crystal	symmetry	case	theory	remark	result
Sn₃Pb₃C₄Ge₂	P3m1, trigonal	-	r2SCAN+rVV10	doubtful: the average over energy may be far from the value at the Fermi level itself, and can even change the other way	near-Fermi-level density of states (DOS, window half-width ≈ 0.4 eV) 0.185 states/eV per atom
Mn₃SnO	R-3m, rhombohedral	using the Mn₃SnC cell parameters	LDA	-	near-Fermi-level density of states (DOS, window half-width ≈ 0.4 eV) 1.159 states/eV per atom; maximum site-projected spin moment 1.970 μB
Nb₅Ti₃N₈	P2/m, monoclinic	ε_[010] = -3%, uniaxial	optB88-vdW	doubtful: the average over energy may be far from the value at the Fermi level itself, and can even change the other way	near-Fermi-level density of states (DOS, window half-width ≈ 0.4 eV) 0.449 states/eV per atom
Ti₃Ta₃C₄Si₂	P3m1, trigonal	-	PBEsol	-	near-Fermi-level density of states (DOS, window half-width ≈ 0.4 eV) 0.379 states/eV per atom
HgSTe₄	Pmmn, orthorhombic	-	WC	doubtful	near-Fermi-level density of states (DOS, window half-width ≈ 0.4 eV) 0.557 states/eV per atom
Mg₁₄AgSb	P-6m2, hexagonal	ε_[0001] = -1%, uniaxial	PBEsol	-	near-Fermi-level density of states (DOS, window half-width ≈ 0.4 eV) 0.390 states/eV per atom; strain energy per atom 0.552 meV/atom; longitudinal stress in uniaxial tension (+) or compression (−) -0.785 GPa
Mo₃ReS₈	P-6m2, hexagonal	-1% equibiaxial strain in (0001)	PBE+D3(BJ)	-	near-Fermi-level density of states (DOS, window half-width ≈ 0.4 eV) 0.245 states/eV per atom; strain energy per atom 2.465 meV/atom; ⟨σ∥⟩ (tension positive) -2.150 GPa
Mg₃ScAg₄	P4/mmm, tetragonal	ordered, space group P4/mmm, 33% unlike pairs	r2SCAN+rVV10	-	near-Fermi-level density of states (DOS, window half-width ≈ 0.4 eV) 0.399 states/eV per atom
beta-pyrochlore CsOs₂O₆	-	under 3 GPa	r2SCAN+D3(BJ)+SOC	-	near-Fermi-level density of states (DOS, window half-width ≈ 0.4 eV) 0.549 states/eV per atom
TaNb₆N₇	R-3m, rhombohedral	-	r2SCAN+SOC	-	near-Fermi-level density of states (DOS, window half-width ≈ 0.4 eV) 0.472 states/eV per atom
AgCuIn	Cm, monoclinic	+2% equibiaxial strain in (001)	r2SCAN	-	near-Fermi-level density of states (DOS, window half-width ≈ 0.4 eV) 0.232 states/eV per atom; strain energy per atom 2.440 meV/atom; ⟨σ∥⟩ (tension positive) 0.860 GPa
Nb2CN	R-3m	-	LDA	-	near-Fermi-level density of states (DOS, window half-width ≈ 0.4 eV) 0.324 states/eV per atom
Mo4Co3Ni5Sn4	P-43m	-	r2SCAN	-	near-Fermi-level density of states (DOS, window half-width ≈ 0.4 eV) 1.106 states/eV per atom
MgGeFe4O8	F-43m	no spin	WC	-	near-Fermi-level density of states (DOS, window half-width ≈ 0.4 eV) 1.133 states/eV per atom
TaNbW₂Se₈	P-6m2, hexagonal	ε_[11-20] = -0.5%, uniaxial	PBE	-	near-Fermi-level density of states (DOS, window half-width ≈ 0.4 eV) 0.367 states/eV per atom
HfZrH₄	P4/mmm, tetragonal	-	r2SCAN	doubtful: the cells may differ in a second way, such as a distortion that only some of them made, so their differences needn't come from the stated change	near-Fermi-level density of states (DOS, window half-width ≈ 0.4 eV) 0.198 states/eV per atom; ΔE relative to the R-3m configuration -8.121 meV/atom
Mo5Si3	P63/mcm	-1% uniaxial strain along [0001]	PBE	-	near-Fermi-level density of states (DOS, window half-width ≈ 0.4 eV) 0.821 states/eV per atom; strain energy per atom 1.725 meV/atom; longitudinal stress in uniaxial tension (+) or compression (−) -3.403 GPa
Hf₄Ir₇Co	C2/m, monoclinic	-	r2SCAN	-	near-Fermi-level density of states (DOS, window half-width ≈ 0.4 eV) 0.939 states/eV per atom
Sn₇Ge₂Si₇	P3m1, trigonal	-	PBEsol	-	near-Fermi-level density of states (DOS, window half-width ≈ 0.4 eV) 0.173 states/eV per atom
Ga₄Al₂N₃Sb₃	Cm, monoclinic	-	PBEsol+D3(BJ)	doubtful	near-Fermi-level density of states (DOS, window half-width ≈ 0.4 eV) 0.237 states/eV per atom
V₄Ni₄SnSi₃	P-43m, cubic	-2.4% [111] uniaxial strain, lateral dimensions fixed	PBE	doubtful	near-Fermi-level density of states (DOS, window half-width ≈ 0.4 eV) 0.918 states/eV per atom; spin polarization P close to the Fermi level 71.41 %
HfMoN₂	P-3m1, trigonal	ordered, space group P-3m1, 25% unlike pairs	PBEsol	-	near-Fermi-level density of states (DOS, window half-width ≈ 0.4 eV) 0.361 states/eV per atom; ΔE relative to the P3m1 configuration -12.96 meV/atom
La2IrIn8	P4/mmm	-	PBEsol	-	near-Fermi-level density of states (DOS, window half-width ≈ 0.4 eV) 0.400 states/eV per atom
NbSiC₂	P3m1, trigonal	+1.5% [1-100] uniaxial strain, lateral dimensions fixed	PBEsol	-	near-Fermi-level density of states (DOS, window half-width ≈ 0.4 eV) 0.409 states/eV per atom; strain energy per atom 2.678 meV/atom; longitudinal stress in uniaxial tension (+) or compression (−) 5.074 GPa
NbSSe	P-6m2, hexagonal	-1.5% equibiaxial strain in (0001)	GFN1-xTB (tight binding)	-	near-Fermi-level density of states (DOS, window half-width ≈ 0.4 eV) 1.047 states/eV per atom; strain energy per atom 2.392 meV/atom; ⟨σ∥⟩ (tension positive) -1.770 GPa
TaSiC₂	P3m1, trigonal	ordered, space group P3m1, 25% unlike pairs	PBEsol	-	near-Fermi-level density of states (DOS, window half-width ≈ 0.4 eV) 0.262 states/eV per atom
SnGeSe₄	P2₁/c, monoclinic	-	LDA	doubtful	near-Fermi-level density of states (DOS, window half-width ≈ 0.4 eV) 0.265 states/eV per atom
TaNb₃Co₈	P3m1, trigonal	FM state	PBEsol	-	near-Fermi-level density of states (DOS, window half-width ≈ 0.4 eV) 1.452 states/eV per atom; spin polarization P close to the Fermi level -5.09 %; maximum site-projected spin moment 0.414 μB
HfZrTa₂Te₈	P2/m, monoclinic	-	r2SCAN+rVV10	-	near-Fermi-level density of states (DOS, window half-width ≈ 0.4 eV) 0.435 states/eV per atom
Mn2AuAl	P4/mmm	-	LDA	-	near-Fermi-level density of states (DOS, window half-width ≈ 0.4 eV) 0.733 states/eV per atom; maximum site-projected spin moment 3.191 μB
MnFePtNi9	P4mm	-	PBEsol	-	near-Fermi-level density of states (DOS, window half-width ≈ 0.4 eV) 1.143 states/eV per atom; spin polarization P close to the Fermi level -41.62 %; maximum site-projected spin moment 3.243 μB
FeHg₁₃	C2/m, monoclinic	-	PBE	-	near-Fermi-level density of states (DOS, window half-width ≈ 0.4 eV) 0.398 states/eV per atom; spin polarization P close to the Fermi level -33.00 %; maximum site-projected spin moment 2.654 μB